{"formula": "SI2", "sg": "P42/mnm", "xc": "r2SCAN+D3(BJ)", "remark": "doubtful", "electron band mass [m_e]": 0.45}
{"formula": "TiO2(B)", "case": "uniaxially strained by +1.5% along [010], zero transverse strain", "xc": "vdW-DF-cx", "electron band mass [m_e]": 2.15, "expt.": "unstrained TiO2 (anatase, I41/amd): electron mass = 1 m_e (smallest effective mass, slightly oxygen-deficient)"}